{"compound": "interstitial C near the interface of SiO2 on the polar faces of 4H-SiC", "system": "0.7 Å into the 4H-SiC from interface 2, the C face, (000-1), of 4H-SiC against SiO2, bonded to 1 C + 3 Si at charge +2, bonded to 1 C + 1 H + 2 Si at charge -2, Fermi level at the VBM of 4H-SiC, against graphite", "method": "HISS", "remark": "one site in one model; not checked against measurements", "formation energy, charge state +2 [eV]": 2.03, "formation energy, charge state +1 [eV]": 2.67, "formation energy, charge state 0 [eV]": 4.23}
{"compound": "PF2 adsorbed on the Ru (0001) facet", "method": "RPBE//rev-vdW-DF2", "remark": "the same calculation in rev-vdW-DF2 missed its lab check", "ΔEf (vs. HF(g), PH3(g), H2(g)) [eV]": -2.04}
{"compound": "IrF(ads) on Si-precovered Ir(111) with an Si areal density of 16.5 × 10^14 cm⁻²", "system": "surface cell area 1.03 nm²", "method": "r2SCAN+rVV10//rev-vdW-DF2", "remark": "the same calculation in rev-vdW-DF2 missed its lab check on clean surfaces; the surface itself rearranges; the layer rearranges into a lower form than its reference; the layer is metastable", "formation energy referenced to solid Ir and gas-phase HF and H2 [eV]": -1.25, "ΔE_ads relative to the clean surface (positive = weaker adsorption) [eV]": -1.90}
{"compound": "Rh(cyclo[C(CHCH3)CHCHCHCH])(chd) adsorbed on Rh(211)", "system": "chd: 1,3-cyclohexadiene", "method": "optB88-vdW//rev-vdW-DF2", "remark": "the same calculation in rev-vdW-DF2 missed its lab check; some starts fell apart, so it may be short-lived", "formation energy referenced to solid Rh and gas-phase CH4 and H2 [eV]": 9.33}
{"compound": "an O vacancy near the interface of amorphous HfO2 on amorphous InGaZnO4", "system": "3.7 Å into the amorphous HfO2 from interface 1, at a site bonded to 4 Hf, Fermi level at the VBM of amorphous InGaZnO4, against O2 molecules", "method": "r²SCAN", "remark": "one site in one model; a lower structure may be missing; not checked against measurements", "formation energy, charge state +2 [eV]": -1.33}
{"compound": "substitutional nitrogen impurity (N_O) in an amorphous oxide of In and Zn in the atomic ratio 2:1", "system": "O site whose first shell was In at 2.05, 2.10, 2.20 and 2.34 Å, electron chemical potential at the CBM, atomic chemical potentials set by ½N2 and ½O2", "method": "HSE", "remark": "a learned potential made the glass; not checked against measurements, and a related check on crystals missed; one site in one model", "formation energy of the defect in the +1 charge state [eV]": 4.69, "formation energy of the defect in the -1 charge state [eV]": 5.26}
{"compound": "substitutional fluorine impurity (F_O) in an amorphous oxide of In and Zn in the atomic ratio 1:5", "system": "O site with initial bond lengths O–Zn 2.02, 2.04, 2.05 Å and O–In 2.30 Å, Fermi level at the CBM, chemical potentials from ½F2 and ½O2", "method": "HSE06 (relaxed in HSE06)", "remark": "a learned potential made the glass; not checked against measurements; one site in one model", "formation energy of the defect in the +1 charge state [eV]": -1.01}
{"compound": "Sc(acac)2 adsorbed on Al/Sc-terminated Al3Sc(111)", "system": "acac: acetylacetonate", "method": "RPBE//rev-vdW-DF2", "remark": "the same calculation in rev-vdW-DF2 missed its lab check", "reaction energy to form it from solid scandium and gaseous CH4, H2O and H2 [eV]": 8.87}
{"compound": "CH3NCH2CH2N/NiAl(110) with mixed Al/Ni termination", "method": "RPBE//rev-vdW-DF2", "remark": "the same calculation in rev-vdW-DF2 missed its lab check", "ΔEf (vs. CH4(g), NH3(g), H2(g)) [eV]": 4.59}
{"compound": "MoH2 adsorbed on Si-terminated hexagonal MoSi2(10-11)", "method": "r2SCAN+rVV10//rev-vdW-DF2", "remark": "the same calculation in rev-vdW-DF2 missed its lab check; the surface itself rearranges; an adsorbed atom has sunk below the surface", "formation energy using bulk molybdenum and the gas-phase H2 molecule as references [eV]": 0.15}
{"compound": "F on O's site in amorphous InGaZnO4 (cooled at 270 K/ps)", "system": "at an O site originally bonded to Zn at 1.87 Å, Zn at 1.98 Å, In at 2.08 Å, In at 2.22 Å, Fermi level at the conduction band minimum, against ½F2 and ½O2", "method": "r²SCAN", "remark": "a learned potential made the glass; not checked against measurements; one site in one model", "formation energy of the defect in the +1 charge state [eV]": -0.77}
{"compound": "(N2)_i in a-InZnO (In:Zn = 5:1)", "system": "EF = EC, N2 gas reference, site bordering a void, molecular N2 for q = 0, one N without metal bonds, the other with N–In bond length 2.61 Å", "method": "DD-PBE0", "remark": "a learned potential made the glass; not checked against measurements; without dispersion; one site in one model", "formation energy of the defect in the 0 charge state [eV]": 1.23}